Calculated properties

| Crystal | Symmetry | Method | Result | lab value |
|---|---|---|---|---|
| RbBaP | No. 194 | r2SCAN+rVV10 | density ρ 4.38 g/cm3; energy of cohesion 3.09 eV/atom | - |
| NiSi2AsP2 | Imm2 | DFT-PBEsol | density ρ 3.91 g/cm3; DOS at E<sub>F</sub> 0.21 per eV per atom | - |
| NaSbTe<sub>2</sub> | No. 166 | r2SCAN+rVV10 | density ρ 5.33 g/cm3; ΔE vs. competing phases -31 meV/atom; energy of cohesion 2.75 eV/atom | NaSbTe2 (cubic, Fm-3m): density 5.24 g/cm³ (X-ray density, metastable, quenched) |
| Cs<sub>3</sub>KLi<sub>2</sub>Ga<sub>2</sub>F<sub>12</sub> | No. 115 | DFT (r2SCAN) | density ρ 4.48 g/cm3; ΔE vs. competing phases 45 meV/atom; energy of cohesion 4.16 eV/atom | - |